DFT results

Task: estimate the r²SCAN result for Ti3Cu2O [P4132].
Answer: mean atomic volume 12.5 Å³ per atom

Task: estimate the WC result for PtCuGa4 [P4/mmm].
Answer: electronic density of states near the Fermi level (within about 0.2 eV) 0.316 states/eV per atom

Q: What does HSE06 give for potassium niobate (KNbO3) [Amm2]?
A: The calculated max. energy gap near EF is 3.615 eV and the calculated ε(lowest unoccupied) − ε(highest occupied) is 3.615 eV.

Q: What does MACE-MPA-0 (machine-learned potential) give for the (11-20) face of MnPtGe [P-6m2] (4.2 Å film)?
A: The surface energy γ is 1.14 J/m².

Q: What does PBEsol give for a neutral Fr vacancy (VFr) in Fr2PdBr6 [Fm-3m] (36-atom cell)?
A: The maximum local spin moment is 0.039 μ_B.

Q: What does PBEsol give for neutral antisite Fe on the Al sublattice (FeAl) in Fe4CoAl2 [R-3m] (28-atom cell, from the pure elements)?
A: The defect formation energy is 0.90 eV.

Q: What does r2SCAN+rVV10 give for a neutral Mn vacancy (VMn) in MnCrAlO4 [Imma] (28-atom cell) (remark: doubtful: the moment doesn't fit the electron count, so bands are partly filled on this k-mesh)?
A: The net spin magnetic moment per cell is 4.14 μ_B and the maximum local spin moment is 4.116 μ_B.

Q: What does HSE06 give for the (100) face of ordered Hg0.75Zn0.25Te [I-42m] (6.4 Å film) (remark: doubtful: the cells may differ in a second way, such as a distortion that only some of them made, so their differences needn't come from the stated change)?
A: The calculated Eg is 1.86 eV.

Q: What does SOGGA give for the (11-20) surface of AuAgCuIn [P3m1] (8.9 Å film)?
A: The E_vac − EF is 4.30 eV.

Task: estimate the PET-OMAD-S (machine-learned potential) result for the (100) face of Ag2Cu3 [P4/mmm] (9.7 Å film).
Answer: surface energy γ 1.49 J/m²

Q: What does LDA give for the (010) face of ordered Ge2.5Si1.5C [Imm2] (3.6 Å film)?
A: The E_vac − EF is 4.53 eV.

Task: estimate the r²SCAN result for Ti2Ni2Sn [P4_2/mnm].
Answer: electronic density of states near the Fermi level (within about 0.4 eV) 0.534 states/eV per atom